Simulation summary

crystal  system  theory  remark  result
Si(110), with one H on each top Si atom  etch step (*Si)(*SiH)SiCl2 → the surface without it + SiCl2(g) (SiCl2 leaving; once the site has reacted with 1 HCl), 1.25 nm² cell  HSE06-D3(BJ)//r2SCAN+rVV10  r2SCAN+rVV10 missed its lab check on barriers  E<sub>act</sub> 1.84 eV; E(TS) − E(adsorbed products) 0.63 eV
unpassivated, adsorbate-free Si(001) surface, 2×1  reaction SiH2Cl2(g) → SiHCl2* + H* (dissociative adsorption) at neighbouring atoms of two dimers in one row (bare Ge and bare Ge), 2.36 nm² cell  RPBE//r2SCAN+rVV10  r2SCAN+rVV10 missed its lab check on barriers; a state with two lone dangling bonds may have a lower, spin-polarized form  activation energy from the adsorbed state 0.51 eV; TS energy vs. separated reactants 0.70 eV; reverse activation barrier E<sub>a</sub>(rev) 1.26 eV; maximum uphill energy along the reaction pathway, from any state to any later one 0.70 eV